First-principles data

Within ωB97X-D3(BJ), the gas-phase oxidative addition CuCl + SiH2Cl2 → Cu(SiH2Cl)Cl2 (remark: a species has a lower, rearranged form; an atom bridges the metal and another atom in the product; the path may end in a higher isomer of the product; a species is a high-lying triplet, not what would really form) is found to have a zero-point contribution to the reaction enthalpy of -1.8 kJ/mol.